Calculated properties

| crystal | functional | remark | molar reaction enthalpy ΔrH at T = 298 K [kJ/mol] |
|---|---|---|---|
| the gas-phase addition MoOCl3 + N2H4 → Mo(NH2NH)(OH)Cl3 | CCSD(T)//ωB97X-D3(BJ) | not checked against measurements | -41.6 |